Simulation summary

DFT-r2SCAN run on calcium silver gallium nitride Ca₂AgGaN in P2₁/m, (010) face, 5.4 Å film finished: DOS within ~0.2 eV of E_F = 0.362 states/eV per atom
BEEF-vdW run on TlAsTe₂ in R3m, (112̄0) face, 4.2 Å film (remark: doubtful: it includes the strain energy of another functional's geometry) finished: surface energy per unit area = 0.14 J/m²
v2-sregTM run on Y₅Ir₂ intermetallic in C2/c, (001) face, 7.1 Å film finished: DOS within ~0.2 eV of E_F = 1.037 states/eV per atom
optB86b-vdW run on WMoSTe₃ in Pm finished: DOS within ~0.4 eV of E_F = 0.333 states/eV per atom
r2SCAN+D3(BJ)-ATM run on W₄MoS₆Te₄, P replacing S (site 2 of 6) in a sheet, 1 in 18 (remark: doubtful: it includes the strain energy of another functional's geometry) finished: substitution energy E_sub = 2.01 eV
DFT-r2SCAN run on Ti3Nb2Al2 in R-3m, neutral Al-on-Ti antisite (next to 4 Al, 6 Nb and 4 Ti), 28-atom cell finished: average outward movement of the atoms coordinating the defect site = 0.001 Å, maximum host-atom displacement = 0.078 Å
DFT-r2SCAN run on Sc4FeCo3 in I4/mmm finished: DOS within ~0.2 eV of E_F = 0.386 states/eV per atom
DFT-HSE06 run on In6P2As3Sb in P2/m finished: DOS within ~0.4 eV of E_F = 0.388 states/eV per atom